Computed values

Task: estimate the HSE06 on r²SCAN geometries result for an O atom (bonded to 1 In, 1 Ga and 1 Zn; 2.34 Å from the defect) at interstitial H (charge -1; as a hydroxyl; nearest metals Zn at 2.3 Å, In at 2.6 Å, In at 2.7 Å, In at 2.8 Å and Ga at 2.9 Å) in low-density amorphous InGaZnO4 (4.75 g/cm³) (remark: such values missed their lab check; a learned potential made the glass; metals trap two of the electrons, and in HSE06 such forms are almost never as stable as charge +1; includes a lasting rearrangement of the glass).
Answer: quadrupole coupling C_Q of ¹⁷O 3.97 MHz